Computed values

At the r2SCAN level, a neutral molybdenum vacancy (V(Mo)) in Ta3W3Mo [#8] (28-atom simulation cell, with respect to the elemental phases) shows an E_f of 4.07 eV.
At the PET-OMat-S (machine-learned potential) level, a neutral indium vacancy (V(In)) (site 2 of 5) in In5N2P3 [#8] (30-atom simulation cell, with respect to the elemental phases) shows an E_f of 2.02 eV.
According to PBEsol, a neutral native iridium interstitial (Ir(i)) in LaIrCoO6 [#149] (27-atom simulation cell, with respect to the elemental phases) has an E_f of 1.08 eV.
At the r2SCAN level, a neutral oxygen vacancy (V(O)) in Ca2BiO4 [#227] (56-atom simulation cell, with respect to the elemental phases) shows an E_f of 1.20 eV.